We ran TM on Mo₂NiPt (Pmm2) (external pressure of 4 GPa) and found that its DOS within ~0.2 eV of E_F is 0.792 states/eV per atom and its mean Fermi speed is 3.359 10⁵ m/s.

We ran r2SCAN+D3(BJ) on Hf₂VS₆ (R3̄) ((0001) in-plane biaxial strain of +3%, no out-of-plane cell relaxation) and found that its DOS within ~0.2 eV of E_F is 0.409 states/eV per atom, its spin polarization around the Fermi energy is 87.85 % and its max. atomic spin moment m_s is 1.266 Bohr magnetons.

We ran LDA on Ti₃CrTe₆ (R3̄) (remark: doubtful: the run may have ended in a false, metastable or unconverged electronic or spin state) and found that its DOS within ~0.2 eV of E_F is 0.936 states/eV per atom and its max. atomic spin moment m_s is 0.000 Bohr magnetons.

When LaCoSi2 (Cmcm) (on the lattice of LaRhSi2) is calculated with vdW-DF2, the DOS within ~0.2 eV of E_F is 0.636 states/eV per atom.

We ran PBEsol on V₃Re₃Sb₂ (R32) and found that its DOS within ~0.2 eV of E_F is 0.781 states/eV per atom.

We ran r2SCAN-L on ordered Hf₂.₅Ti₀.₅Rh₂ (P4/mmm) and found that its DOS within ~0.2 eV of E_F is 0.819 states/eV per atom.

We ran PBEsol on AgCu (P4/mmm) (-1% [100] uniaxial strain) and found that its DOS within ~0.2 eV of E_F is 0.286 states/eV per atom and its E(ε) − E(0) is 0.471 meV/atom.

When YFeC₂ (P4/nmm) (at the lattice parameters of LuFeC₂) is calculated with OFR2, the DOS within ~0.2 eV of E_F is 0.442 states/eV per atom, the spin polarization around the Fermi energy is -48.66 % and the max. atomic spin moment m_s is 1.004 Bohr magnetons.

When MoPd₅ (P6̄2m) is calculated with MS-B86bl, the DOS within ~0.2 eV of E_F is 0.988 states/eV per atom.

When Pt8Cu (I4/mmm) is calculated with r2SCAN+SOC, the DOS within ~0.2 eV of E_F is 1.133 states/eV per atom.

When Sc2TaC2 (C2/c) (-3% biaxial strain in the (001) plane) is calculated with HSE06, the DOS within ~0.2 eV of E_F is 0.244 states/eV per atom, the E(ε) − E(0) is 30.55 meV/atom and the ⟨σ_∥⟩ (tension positive) is -11.91 GPa.

When MgTa4InC2 (P-6m2) is calculated with TPSS, the DOS within ~0.2 eV of E_F is 0.417 states/eV per atom.

We ran PBEsol on In2S (Fmm2) and found that its DOS within ~0.2 eV of E_F is 0.316 states/eV per atom and its mean Fermi speed is 7.199 10⁵ m/s.

When Mg2CdSnSe4 (Pmm2) is calculated with GAM, the DOS within ~0.2 eV of E_F is 0.085 states/eV per atom.

When Co₂Cu₃In₅ (P3m1) (external pressure of 8 GPa) is calculated with PBEsol (remark: doubtful: the cell isn't fully relaxed), the DOS within ~0.2 eV of E_F is 0.595 states/eV per atom, the spin polarization around the Fermi energy is -14.29 % and the max. atomic spin moment m_s is 0.917 Bohr magnetons.

We ran r2SCAN on Y4ScP5 (I4/m) and found that its DOS within ~0.2 eV of E_F is 0.080 states/eV per atom.

When Co₂NiCuAl₄ (Pmm2) is calculated with optB88-vdW, the DOS within ~0.2 eV of E_F is 0.384 states/eV per atom.

We ran r2SCAN on CdGa₇ (Fm3̄m) and found that its DOS within ~0.2 eV of E_F is 0.271 states/eV per atom.

When NbMo2S3Se3 (P3m1) is calculated with LDA, the DOS within ~0.2 eV of E_F is 0.313 states/eV per atom.

We ran LDA on WMoRuCu (Pmm2) (external pressure of 5 GPa) and found that its DOS within ~0.2 eV of E_F is 0.738 states/eV per atom and its mean Fermi speed is 4.009 10⁵ m/s.

When Ta₃Ru (Pm3̄n) is calculated with LDA (VWN), the DOS within ~0.2 eV of E_F is 0.653 states/eV per atom.

We ran vdW-DF-C09 on La₂Pd (R3̄m) and found that its DOS within ~0.2 eV of E_F is 1.239 states/eV per atom and its mean Fermi speed is 3.652 10⁵ m/s.

We ran r2SCAN+rVV10 on WTiS₂Se₂ (P3m1) and found that its DOS within ~0.2 eV of E_F is 0.297 states/eV per atom.

We ran r2SCAN on TaMo2Te6 (C2/m) and found that its DOS within ~0.2 eV of E_F is 0.303 states/eV per atom.